First-principles data

With r²SCAN+U, we obtain for Mn3Ti3O8 in Imm2 a magnetization M of 0.0 μ_B/atom.
With r²SCAN+rVV10, we obtain for TiVO₄ in P2₁ a magnetization M of 0.2 μ_B/atom.
With r2SCAN, we obtain for Hf₅Pd₄Au₂Sn₆ in Cm a magnetization M of 0.0 μ_B/atom.
Calculations on RbSrBr3 in Cmcm with optB86b-vdW yield a magnetization M of 0.0 μ_B/atom.